Computed values

[r2SCAN meta-GGA] Ir4Al13 (C2/m), (20-1) face (remark: perhaps lowered by a distortion): specific surface energy = 1.34 J/m²
[r2SCAN+rVV10] Cu3Ga3Te4Se2 (C2): theoretical density = 5.89 g cm⁻³, signed distance to the hull of all other phases (positive above) = 17 meV per atom, cohesive energy of the solid = 3.44 eV atom⁻¹
[the study of a defect (r2SCAN, against HSE06's band edges)] AgCd2AlSe4 (I-42m), point defect Al_Cd: defect formation enthalpy at mid-gap E_F under the growth conditions most favourable to the defect = 0.10 eV
[r2SCAN meta-GGA] MoNiP2 (P6_3/mmc), point defect Al_i: change in total magnetization of the cell upon insertion of one Al atom = 0.00 μ_B
[HSE06+D3] wurtzite-derived BeSiN2: net magnetic moment μ = 0.00 μB/atom
[r2SCAN, against HSE06's band edges] Sc2O3 (R-3c), point defect Al_i: depth of the defect's deepest level from the nearer band edge = 1.25 eV
[r2SCAN+U] Ni8Co3Sn(PO4)8 (P1): shear modulus = 45 GPa, modulus of elasticity = 118 GPa
[DFT-LDA] L12 NdPt3, (310) face: specific surface energy = 1.80 J/m²
[r2SCAN+rVV10] RbCdCl3 (Pnma), (011) surface: specific surface energy = 0.34 J/m²
[HSE06 hybrid DFT] PaSbO5 (Pmma): theoretical bandgap energy = 2.44 eV
[r2SCAN meta-GGA] GdRu4Sn4Sb2 (I-42m), (213) face: specific surface energy = 1.40 J/m²
[HSE06 hybrid DFT] SrMgO2 (P3121): theoretical minimum direct energy gap = 4.94 eV
[r2SCAN meta-GGA] CaIn2Bi (P4/mmm), (001) surface: r2SCAN E_ads(H2O, molecular) = -0.76 eV
[an optimally tuned hybrid (PBE-based)] alpha-Ga2O3 (R-3c): tuned amount of Fock exchange in the short range = 25.2 %, second central moment of the Wannier function used in the tuning procedure = 1.19 Å²
[the study of a molecule's splitting in DFT (r2SCAN, on a path from the gas that only a learned potential relaxed)] YMgAl (P-62m), (11-21) face (remark: on the MgAl side of (11−21)): E_a(H2(g) dissociative adsorption, r2SCAN) = 0 eV
[r2SCAN meta-GGA] A15 Nb3Al, (100) face (remark: on the Nb2Al side of (100), with the saddle 0.62 eV below the gas): E_a(H2O(g) dissociative adsorption, r2SCAN) = 0.00 eV
[r2SCAN meta-GGA] YPtAl (Pnma), (100) surface: work function Φ = 2.77 eV
[r2SCAN+rVV10, against HSE06's band edges] CO2-I, point defect Cl_i: donor ionization energy = 7.58 eV, defect acceptor level above the valence band edge = 4.41 eV, depth of the defect's deepest level from the nearer band edge = 4.33 eV
[r2SCAN meta-GGA] D019 MoIr3, (0001) face: work function Φ = 5.37 eV
[HSE06+D3] Pb24O23Te (Amm2): average volume per atom = 20.4 Å^3/atom
[r2SCAN meta-GGA] Ti4CuO2 (Cmcm), (131) face: specific surface energy = 1.86 J/m²
[r2SCAN+rVV10] Sr2MgP2 (Cmc2_1): theoretical density = 3.26 g cm⁻³, signed distance to the hull of all other phases (positive above) = -26 meV per atom, cohesive energy of the solid = 3.80 eV atom⁻¹
[r2SCAN meta-GGA] K2In4O7 (P-31m): theoretical density = 5.43 g cm⁻³, signed distance to the hull of all other phases (positive above) = 58 meV per atom, cohesive energy of the solid = 4.17 eV atom⁻¹
[r2SCAN meta-GGA] Ni6ZnGa8 (R-3): average volume per atom = 13.6 Å^3/atom
[r2SCAN meta-GGA] TaWSi (Pnma): shear modulus = 112 GPa, modulus of elasticity = 292 GPa
[r2SCAN meta-GGA] CdZn4O5 (I-4m2): ΔH_f = -1.52 eV atom⁻¹
[r2SCAN+rVV10] SrMo3Te3 (P6_3/m), (10-10) face: work function Φ = 3.07 eV
[r2SCAN+rVV10] TlInS2-III (P63/mmc), gap: HSE06, wavelength: 589, thickness: 500: theoretical Kane energy E_P of the lowest direct interband transition = 0.09 eV
[r2SCAN meta-GGA] CoIr2Te6 (C2/m) (remark: the magnetic order is undecided): net magnetic moment μ = 0.06 μB/atom
[r2SCAN meta-GGA] Sc4C2As (Cmcm): bulk modulus K = 121 GPa
[r2SCAN meta-GGA] TiNb2Mo (Fm-3m): ΔH_f = -0.02 eV atom⁻¹
[r2SCAN+rVV10] In3SbSe2 (I4/mmm): bulk modulus K = 60 GPa